{"formula": "rutile tin dioxide", "sg": "P4_2/mnm", "case": "N_O–Zn_Sn center, charge 0, spin 1/2, about C1 symmetry, nucleus: O with 3 Sn at 2.05 to 2.08 Å, 2.8 Å from the atom with the most spin", "xc": "HSE06", "oxygen-17 hyperfine interaction tensor eigenvalue closest to zero [MHz]": -4.28, "intermediate-magnitude principal value of the ¹⁷O hyperfine tensor [MHz]": -4.80, "largest-magnitude principal value of the ¹⁷O hyperfine tensor [MHz]": -18.5, "core-polarization contribution to the ¹⁷O isotropic hyperfine coupling constant [MHz]": 3.48}